Calculated properties

amorphous In-Ga oxide (In:Ga = 2:1), O atom (bonded to 2 In and 1 Ga; 3.88 Å from the defect) at interstitial H (charge +1; as a hydroxyl; nearest metals In at 2.5 Å, In at 2.5 Å, In at 2.6 Å, In at 2.9 Å and Ga at 3.0 Å) / LAK on r2SCAN geometries (remark: such values missed their lab check; a learned potential made the glass) / ¹⁷O NMR quadrupolar coupling parameter C_Q 5.15 MHz
a-InGaZnO (In:Ga:Zn = 5:1:3), 96 O atoms, no defects, quench #5 / HSE06 on r2SCAN geometries (remark: such values missed their lab check; a learned potential made the glass) / mean absolute ¹⁷O NQCC (C_Q) over all O nuclei 3.14 MHz / mean absolute ¹⁷O quadrupolar coupling constant C_Q over the 29 sites coordinated by 3 metal atoms 4.63 MHz / mean absolute ¹⁷O quadrupolar coupling constant C_Q over the 66 sites coordinated by 4 metal atoms 2.51 MHz
polar orthorhombic ZrO$_2$ (space group Pca2_1) with 3.12% of the cations replaced by Si and 3.12% by Ti, fully relaxed at zero stress, one Zr$_{30}$SiTiO$_{64}$ special quasirandom structure, uniform switching path that exchanges the polar and spacer layers / PBEsol (remark: not checked against measurements; the polar phase is strongly distorted) / ferroelectric switching barrier 2.8 meV per formula unit / ΔE between final and initial polarization states, E$_{final}$ − E$_{initial}$, with dopants kept on their original sites -0.7 meV per formula unit / c-axis spontaneous polarization, half the polarization change on switching 37.7 μC/cm2
titanium disilicide in Fddd, tantalum interstitial migration, c > b > a / r2SCAN / Bader charge of Ta in the lowest-energy configuration 0.90 e / minimum Ta-Ti distance in the ground state 3.18 Å
five-coordinate site of FeF$_3$(01$\bar{1}$2), reaction Fe(CH3)2* + F* → Fe vacancy + FeF(CH3)2(g) at a top Fe atom (originally bonded to 5 F), A = 1.33 nm² per surface cell / rev-vdW-DF2//r2SCAN+rVV10 (remark: not checked against measurements; a state may be metastable; its electronic state is in doubt) / desorption energy of the etching product 3.28 eV
4H-SiC in P63mc, interstitial Cl, 4H polytype, charge +1, no free-carrier scattering, 1e20 defects/cm³, averaged over directions / HSE06 (partly with r2SCAN force constants) + T-matrix and Boltzmann transport (remark: the same calculation in r2SCAN missed its lab check on dopants that give free carriers; the defect's scattering is probably a little low) / LTC at 300 K with the defect modelled as massless and altering only the interatomic force constants 322 W/m·K
monoclinic HfO2 in P21/c, interstitial H next to interstitial O, net spin 1 μB at charge -2 and 0 μB at charge -3, in a metastable form at charge -3 / HISS (remark: one charge is never the lowest (negative U); the pair isn't bound at some charges; one vibration describes it poorly; the host also self-traps holes; such barriers missed their lab check, and real ones can be far lower) / classical activation energy for hole capture at charge -3, from the CC diagram 0.83 eV
single In adatom at an A step (with a square microfacet) of Zn(0001) / transition-state theory on r2SCAN+rVV10 (remark: this method missed its lab check on barriers; the prefactor is assumed, and may be tenfold off) / exchange rate per path for step descent at 25 °C 1.3e+09 s⁻¹ / exchange rate per path for step descent at 100 °C 5.3e+09 s⁻¹ / exchange rate per path for step descent at 250 °C 2.5e+10 s⁻¹ / exchange rate per path for step descent at 400 °C 6e+10 s⁻¹
a-InZnO (In:Zn = 1:5), H atom (neighbours Zn at 1.71 Å (which has 4 O), In at 1.90 Å (4 O); nearest O at 2.39 and 2.54 Å) at interstitial H (charge -1; as H on metal; nearest metals Zn at 1.7 Å, In at 1.9 Å, In at 2.8 Å, Zn at 2.8 Å and Zn at 2.9 Å) / r2SCAN (remark: such values missed their lab check, which had only other elements; a learned potential made the glass; usually not the lowest form at this charge) / ²H quadrupolar coupling constant (C_Q) 0.057 MHz / quadrupolar asymmetry parameter η$_Q$ 0.23
β-gallia, O$_{i}$–H$_{i}$ center, total magnetic moment 0 μB for q = +1 and 1 μB for q = 0 / HSE06 (remark: a lower electronic state was found; one charge is never the lowest (negative U); one vibration describes it poorly; the host also self-traps holes; such barriers missed their lab check, and real ones can be far lower) / classical activation energy for hole capture at charge 0, from the CC diagram 0.00 eV
Al$_2$SiO$_5$ on (0001) GaN, N atom (bonded to 1 Si at 1.71 Å and 3 Ga at 2.00 to 2.13 Å; bonded to the added Si; 1.5 Å into the GaN from the interface at the Ga face (0001) of GaN) at a Ga dangling bond (backed by three N) with Si in place of the Ga (charge +2; 1.4 Å into the GaN from the interface at the Ga face (0001) of GaN) in a stack / HSE06 ΔSCF (remark: atoms' shifts narrowly missed their lab check; one small model of the interface) / N 1s binding energy shift referenced to the average in the interior of defect-free GaN 1.95 eV
gaseous Bi(SH)2, name: bis(sulfanyl)bismuth / binary-encounter-Bethe (BEB) theory on G0W0 levels//ωB97X-D3(BJ) (remark: not checked against measurements) / k$_{ion}$ (Maxwellian electrons, k$_{BT}$ = 2 eV) 9.9e-16 m³/s / k$_{ion}$ (Maxwellian electrons, k$_{BT}$ = 3 eV) 6.2e-15 m³/s / k$_{ion}$ (Maxwellian electrons, k$_{BT}$ = 5 eV) 3.2e-14 m³/s / k$_{ion}$ (Maxwellian electrons, k$_{BT}$ = 10 eV) 1.3e-13 m³/s
amorphous InGaZnO4 with 6.9 OH per nm², band of the O-H stretch of weakly hydrogen-bonded OH bonded to two Zn (one mode per cell) at the reacting site after the step O-H* + SiH3(NiPr2) → O-SiH3* + HNiPr2, 1.2 nm² cell / PBEsol (remark: one small patch, and a learned potential made the glass; the product may have lower forms) / average bond length for the stretching mode 0.985 Å
amorphous In2O3, O atom (bonded to 4 In; 2.85 Å from the defect) at an O vacancy holding one H (charge +1; as H on metal; the missing O was bonded to 4 In; nearest metals In at 2.0 Å, In at 2.4 Å, In at 2.5 Å, In at 2.6 Å and In at 3.4 Å) / r2SCAN (remark: not checked against measurements; a learned potential made the glass; without the cell's charged background, about 0.2 eV higher per unit of positive charge; with the core hole its sign may differ) / ΔE$_B$(O 1s, initial state) with respect to the pristine-film O average -0.03 eV / initial-state O 1s core-level binding energy shift relative to the same atom in the defect-free structure -0.03 eV
a-InZnO (In:Zn = 1:1), O atom (bonded to 3 In and 1 Zn; 3.11 Å from the defect) at interstitial H (charge -1; as H on metal; nearest metals In at 1.9 Å, In at 2.0 Å, In at 2.6 Å, In at 3.2 Å and In at 3.5 Å) / r2SCAN (remark: not checked against measurements; a learned potential made the glass; usually not the lowest form at this charge; without the cell's charged background, about 0.2 eV higher per unit of positive charge; with the core hole its sign may differ) / ΔE$_B$(O 1s, initial state) with respect to the pristine-film O average 0.03 eV / initial-state O 1s core-level binding energy shift relative to the same atom in the defect-free structure -0.21 eV
Ir(111) (clean surface), N atom (in a molecule with no bond to the surface; bonded to 2 C and Si) of intact adsorbed SiH3(NiPr2), coverage 0.98 × 10¹⁴ cm⁻² / PBEsol ΔSCF on r2SCAN+rVV10 geometries (remark: not checked against measurements; at best metastable, as a reacted form is lower) / N 1s CLS (reference: N bonded to 2 C and Si in SiH$_3$(NiPr$_2$) gas, WF of the adsorbate-free surface added) -0.67 eV
the reactant complex of the gas-phase protolysis In(CH3)2(NH2) + NH3 → In(CH3)(NH2)2 + CH4, singlet / ωB97X-D3(BJ) / separation of the hydrogen and carbon atoms between which the reaction forms a bond 3.48 Å / Mayer bond index of the H-C bond that the reaction creates 0.00
gaseous Co(C2Me2)(CO)(NO), name: (2-butyne)(carbonyl)(nitrosyl)cobalt / G0W0@ωB97X-D3(BJ)//ωB97X-D3(BJ) (remark: not checked against measurements; spin-contaminated) / IE of occupied level 13, numbered from the top with degenerate levels merged 10.9 eV / IE of occupied level 14, numbered from the top with degenerate levels merged 14.8 eV / IE of occupied level 15, numbered from the top with degenerate levels merged 14.8 eV / IE of occupied level 16, numbered from the top with degenerate levels merged 15.0 eV / IE of occupied level 17, numbered from the top with degenerate levels merged 15.0 eV / IE of occupied level 18, numbered from the top with degenerate levels merged 15.1 eV
hydroxylated α-cristobalite SiO$_2$(101) (single silanols, 4.9 OH/nm²), C atom (in C2H5OSb; bonded to 2 H, O and C) of the adsorbed product of the step O-Sb(OEt)2* + H → O-Sb(OEt)* + EtOH (earlier: Sb(OEt)3 binds at O-H and loses OEt as EtOH), coverage 0.61 × 10¹⁴ cm⁻² / r2SCAN on r2SCAN+rVV10 geometries (remark: the product may have lower forms; less sure, as electrons probably drifted into a level that the hole pulls down) / atoms-in-molecules (AIM) charge on C with the core vacancy present and its charge counted -0.52 e / Bader electron gain ΔN of the adsorbate in response to core ionization (overestimates the transferred charge) 0.09
Al$_3$InAs$_4$ in P$\bar{4}$3m, Nb$_{Al}$ defect, ordered phase of the alloy / HSE06 (remark: a charge may not be stable) / q$_{max}$ (stable charge states) 2 e
HfCp(NMe2)3 adsorbed on GaN(0001), with NH2 on three in four of the top Ga atoms and NH3 on the rest, coverage 0.95 × 10¹⁴ cm⁻², molecular state / HSE06-D3//r2SCAN+rVV10 (remark: not checked against measurements; the slab has an unscreened polarization field) / E$_{ads}$ (negative for stable adsorption) -0.82 eV
a-InGaO (In:Ga = 3:1), In atom (bonded to 5 O; 3.69 Å from the defect) at an O vacancy (charge 0; the missing O was bonded to 4 In; nearest metals In at 1.5 Å, In at 2.2 Å, In at 2.2 Å, In at 2.5 Å and In at 3.7 Å) / HSE06 on r2SCAN geometries (remark: such values missed their lab check, which had only other elements; a learned potential made the glass; the sign means little, as η is near 1) / QCC C_Q for In-115 288 MHz
bare WC(0001), ending in W, ordered monolayer of the carboxylic acid C13H26O2 (R-COOH → RCOO* + ½ H2, R = dodecyl), 5.47 molecules/nm², 2 per cell / rev-vdW-DF2 (remark: this kind of calculation missed its lab check; a carboxylate has bent over, and binds through its carbon too) / monolayer thickness (top atom of the uncoated surface to top atom of the molecules, excluding H) 15.8 Å
hydroxylated m-ZrO$_2$(001) (7.5 μ-OH per nm²), band of the O-H stretch of OH bonded to two Zr (4 modes per cell), A$_{cell}$ = 1.1 nm² / rev-vdW-DF2 (remark: such values missed their lab check in r2SCAN+rVV10) / ω$_{harm}$ (intensity-weighted mean) 3691 cm^-1